Formula, Case, Theory, Remark, "Ionisation energy (from the bulk band edge, face with the higher vacuum level) [eV]", "Ionisation energy (from the bulk band edge, face with the lower vacuum level) [eV]"
a free-standing (001) film of 8 cation layers cut from tetragonal (P42/nmc) Hf0.5Zr0.5O2, "indexed on a 3.6 × 3.6 × 5.2 Å cell, Hf and Zr in alternate planes, with 2 H2O taken up on each face per 26 Å² cell", r²SCAN+rVV10, the same calculation in HSE06 missed its lab check; it may have no barrier to the lower form; sensitive to the arrangement of H; only metastable; the k-mesh can miss a band edge, 6.23, 5.41